At the DFT-r2SCAN level, CrFe2Rh2 [C2/c] shows a Js of 0.66 T and an electron spin polarisation at εF of -31 %.
At the DFT-r2SCAN level, intermetallic MnFe8 [I4/mmm] shows a Js of 1.84 T and an electron spin polarisation at εF of -54 %.
At the DFT-r2SCAN level, intermetallic CaFeSn3 [I4mm] shows a Js of 0.17 T and an electron spin polarisation at εF of -33 %.
At the DFT-r2SCAN level, CuNi3Pd2Te8 [R3m] shows a Js of 0.010 T and an electron spin polarisation at εF of -4 %.
At the DFT-r2SCAN level, TlMn3Se5 [C2/m] shows a Js of 0.68 T and an electron spin polarisation at εF of 100 %.
At the DFT-r2SCAN level, Ca6SnGe2 [Immm] shows a Js of 0.080 T and an electron spin polarisation at εF of -56 %.
At the DFT-r2SCAN level, intermetallic Co4Zn5 [I4/mmm] shows a Js of 0.67 T and an electron spin polarisation at εF of -29 %.
At the DFT-r2SCAN level, intermetallic Ti4Ni2Pd3 [C2/m] shows a Js of 0.22 T and an electron spin polarisation at εF of 20 %.
According to r2SCAN+U, Cs2BaNpF8 [I-4m2] has a Js of 0.14 T.
At the DFT-r2SCAN level, SrLa14Mg [P4/mmm] shows a Js of 0.011 T and an electron spin polarisation at εF of -7 %.
According to DFT-r2SCAN, Rb2AgGdF6 (rubidium silver gadolinium fluoride) [Fm-3m] has a Js of 0.42 T.
According to r2SCAN+U, SrLaTi2O6 (strontium lanthanum titanium oxide) [Pc] has a Js of 0.095 T.